DFT results

ωB97M-V/SMD//B3LYP-D4 predicts that the first transition state in the aqueous cleavage of the Si-Si bond of Si(OH)-Si at a corner of a ten-atom cage cut from silicon and capped with H, as on a (111) face (a cluster model of silicon) by F⁻ with NH4⁺ (3 further explicit waters, etchant at 1 mol/L, its parts already together, associative path; at this point: Si-F forms) has a Si-Si WBO (bond to leaving group) of 0.84, an IAO partial charge of the central Si of 0.68 e, a leaving-silicon IAO charge of 0.10 e and a Wiberg bond order (WBO) of the forming silicon–fluorine bond of 0.19.
ωB97M-V/SMD//B3LYP-D4 predicts that the intermediate in aqueous H₂O₂ oxidation of the Si-Si bond of Si(SiH₃)(OH)₂-SiH₃, a silicon cluster model (6 further explicit waters, etchant at 1 mol/L, multistep oxidation; at this point: adduct) has a Si-Si WBO (bond to leaving group) of 0.89, an IAO partial charge of the central Si of 1.12 e and a leaving-silicon IAO charge of 0.27 e.
ωB97M-V/SMD//B3LYP-D4 predicts that the first transition state in the aqueous oxidation of the Si-Si bond of Si(OH)-Si at a corner of a ten-atom cage cut from silicon and capped with H, as on a (111) face (a cluster model of silicon) by H2O2 with HF (3 further explicit waters, etchant at 1 mol/L, its parts already together, multistep oxidation; at this point: Si-O forms and 3 H transfers) has a Si-Si WBO (bond to leaving group) of 0.96, an IAO partial charge of the central Si of 0.62 e, a leaving-silicon IAO charge of 0.21 e and a Wiberg bond order (WBO) of the forming silicon–oxygen bond of 0.30.
ωB97M-V/SMD//B3LYP-D4 gives the first transition state in the aqueous oxidation of the Si-Si bond of Si(OH)3-SiH2OH (a cluster model of silicon) by peracetic acid (3 further explicit waters, etchant at 1 mol/L, multistep oxidation; at this point: Si-O forms) a Si-Si WBO (bond to leaving group) of 0.85, an IAO partial charge of the central Si of 1.53 e and a leaving-silicon IAO charge of 0.73 e.
ωB97M-V/SMD//B3LYP-D4 predicts that the second transition state in the aqueous cleavage of the Si-Si bond of SiH3-SiH3 (a cluster model of silicon) by OH⁻ (1 further explicit water, etchant at 1 mol/L, associative path; at this point: Si-Si breaks) has a Si-Si WBO (bond to leaving group) of 0.54, an IAO partial charge of the central Si of 0.80 e and a leaving-silicon IAO charge of -0.03 e.
ωB97M-V/SMD//B3LYP-D4 gives the second transition state in the aqueous oxidation of the Si-Si bond of SiHF-Si on an edge of a ten-atom cage cut from silicon and capped with H, as on a (100) face (a cluster model of silicon) by H2SO5 (3 further explicit waters, etchant at 1 mol/L, its parts already together, multistep oxidation; at this point: Si-O forms, Si-Si breaks, O-O breaks and H transfer) a Si-Si WBO (bond to leaving group) of 0.76, an IAO partial charge of the central Si of 0.91 e and a leaving-silicon IAO charge of 0.02 e.
ωB97M-V/SMD//B3LYP-D4 predicts that the first intermediate in the aqueous cleavage of the Si-Si bond of SiH(OSiH3)2-SiH3 (a cluster model of silicon's native oxide) by OH⁻ with N(CH3)4⁺ (3 further explicit waters, etchant at 1 mol/L, its parts already together, associative path; at this point: adduct) has a Si-Si WBO (bond to leaving group) of 0.90, an IAO partial charge of the central Si of 1.21 e and a leaving-silicon IAO charge of 0.28 e.
ωB97M-V/SMD//B3LYP-D4 predicts that the intermediate in the aqueous oxidation of the Si-Si bond of SiH(OH)-SiH2 in the ring SiH(OH)(SiH2)3 (a cluster model of amorphous silicon) by H2O2 (3 further explicit waters, etchant at 1 mol/L, multistep oxidation; at this point: adduct) has a Si-Si WBO (bond to leaving group) of 0.88, an IAO partial charge of the central Si of 0.86 e and a leaving-silicon IAO charge of 0.12 e.
ωB97M-V/SMD//B3LYP-D4 predicts that the third transition state of the wet etch of Si by aqueous HF₂⁻, for cleavage of the Si-Si bond of the cluster SiF₃-SiH₂SiH₃ (3 further explicit waters, etchant at 1 mol/L, associative path; at this point: Si-Si breaks and H transfer) has a Si-Si WBO (bond to leaving group) of 0.20, an IAO partial charge of the central Si of 2.01 e and a leaving-silicon IAO charge of -0.30 e.
ωB97M-V/SMD//B3LYP-D4 predicts that the second transition state in the aqueous oxidation of the Si-Si bond of SiH2(OH)-SiH3 (a cluster model of silicon) by H2O2 with NH3 (3 further explicit waters, etchant at 1 mol/L, its parts already together, multistep oxidation; at this point: Si-O forms, Si-Si breaks, O-O breaks and H transfer) has a Si-Si WBO (bond to leaving group) of 0.74, an IAO partial charge of the central Si of 1.01 e and a leaving-silicon IAO charge of 0.26 e.
ωB97M-V/SMD//B3LYP-D4 gives the first intermediate in the aqueous cleavage of the Si-Si bond of SiH(OH)-SiH2 in the ring SiH(OH)(SiH2)5 (a cluster model of amorphous silicon) by HF (3 further explicit waters, etchant at 1 mol/L, associative path; at this point: adduct) a Si-Si WBO (bond to leaving group) of 0.92, an IAO partial charge of the central Si of 0.93 e, a leaving-silicon IAO charge of 0.13 e and a bond order (Wiberg) of the new Si–F linkage of 0.36.
ωB97M-V/SMD//B3LYP-D4 gives the second transition state in the aqueous oxidation of the Si-Si bond of SiH-Si at a corner of a ten-atom cage cut from silicon and capped with H, as on a (111) face (a cluster model of silicon) by H2O2 with F⁻ (3 further explicit waters, etchant at 1 mol/L, its parts already together, multistep oxidation; at this point: Si-O forms, Si-Si breaks, O-O breaks and 4 H transfers) a Si-Si WBO (bond to leaving group) of 0.64, an IAO partial charge of the central Si of -0.01 e, a leaving-silicon IAO charge of 0.57 e and a Wiberg bond order (WBO) of the forming silicon–oxygen bond of 0.17.